We ran HSE06+D3 on CdGeS$_{2}$ (No. 166) and found that its heat of formation is -0.43 eV atom⁻¹.
When IrSnP (Pmn21) (temperature: 300) is calculated with Boltzmann equation in PET-MAD, on a structure that the potential relaxed and DFT didn't, the κ$_{C}$/(κ$_{P}$ + κ$_{C}$) at 300 K (phonon BTE, ML potential) is 0.25 %, the relative weight of the four-phonon channel in the scattering of phonons that carry heat, from MLIP-based Boltzmann transport at 300 K is 4.8 %, the phonon MFP at 50% of cumulative κ$_{L}$ at 300 K from the Boltzmann transport equation with an MLIP is 82.4 nm, the lattice contribution to the a-axis thermal conductivity at 300 K (MLFF + BTE) is 14.35 W/m-K, the κ$_{L}$ along b at 300 K (BTE, MLIP) is 15.82 W/m-K and the phonon thermal conductivity along the c axis at 300 K from the BTE with an ML potential is 18.34 W/m-K.